{"compound": "C4H5LiO2", "space_group": "C2/c, No. 15", "method": "r²SCAN+SOC", "valence spin splitting [meV]": 0.00, "valence spin splitting coefficient α [eV Å]": 0.00, "conduction spin splitting [meV]": 0.00, "conduction spin splitting coefficient α [eV Å]": 0.00}
{"compound": "M'-LuO4Ta", "space_group": "P2/c, No. 13", "method": "r²SCAN+SOC", "valence spin splitting [meV]": 0.00, "valence spin splitting coefficient α [eV Å]": 0.00, "conduction spin splitting [meV]": 0.00, "conduction spin splitting coefficient α [eV Å]": 0.00}